DFT results

| formula | symmetry | case | method | result |
|---|---|---|---|---|
| HfZrS4 | - | neutral Hf vacancy in a sheet, 24-atom cell, from the pure elements | PET-OMat-S (machine-learned potential) | defect formation energy 7.12 eV |
| cubic SnAlV6 | Pm-3 | Ga incorporated on the Al sublattice, 1 in 4 | DFT-r2SCAN | spin polarisation near the Fermi level -25.28 %; net spin moment of the cell 10.48 μB; largest spin moment on one atom 0.351 μB |
| trigonal PtCo4Ir | P-3m1 | - | PET-OMat-S (machine-learned potential) | volume 12.6 Å³/atom |
| TiVSn2S8 | P2/m | - | TM | density of states within about 0.4 eV of the Fermi level 0.332 states/eV per atom; spin polarisation near the Fermi level 56.46 %; largest spin moment on one atom 1.020 μB |